- solid Au2(C10H17N2)2 (C10H17N2 has SMILES CC1(C)CC2CC(C)(C)[N-]C2=N1), molecular crystal, space group 61 (Pbca), unit cell of 4 formula units: rev-vdW-DF2 mean Au-N bond length 2.024 Å, mean bridged Au-Au distance 2.875 Å, shortest intermolecular C-H contact 2.78 Å, shortest intermolecular H-H contact 2.24 Å, shortest intermolecular N-H contact 2.74 Å, shortest intermolecular Au-C contact 3.79 Å